We ran r2SCAN on Li2ScNpS4 (space group No. 10) and found that its calculated bandgap energy is 0.0 eV.
When Zr4NbTe4 (space group No. 87) is calculated with r2SCAN, the modulus of rigidity (G) is 25.0 GPa, the modulus of elasticity is 66.8 GPa, the Poisson coefficient is 0.34, the D_calc is 7.18 g/cm3, the K is 68.9 GPa and the universal elastic anisotropy (A_U) is 8.0.
When Ca3ZnSn2 (space group No. 62) is calculated with r2SCAN, the V/N is 29 A^3/atom.
We ran r2SCAN on BaCa2YPd (space group P4/mmm) and found that its absorption cross section per unit volume of a small sphere in water from 400 to 700 nm is 39 μm²/μm³ and its absorption cross section per unit volume of a small sphere in water from 700 to 1350 nm is 7.9 μm²/μm³.
When Rb4BeBr6 (space group Cm) is calculated with r2SCAN+rVV10 shifted to the HSE06 gap, the refractive index for 589 nm light polarised at an angle of 25° to the a-axis is 1.68, the refractive index n_b at 589 nm is 1.68 and the n(589 nm) at 56° from c is 1.69.
When Cu6Zn2Ge (space group P-1) is calculated with r2SCAN, the formation enthalpy is 0.0 eV per atom.
We ran r2SCAN on MnPd3Ga2 (space group No. 123) and found that its formation enthalpy is -0.6 eV per atom.
When Rb6Au2OBr2 (space group No. 12) is calculated with r2SCAN+rVV10, the Br 4p orbital occupancy per atom is 5.8 and the DOS-weighted average of E − E_VBM over occupied Br 4p states is -3.03 eV.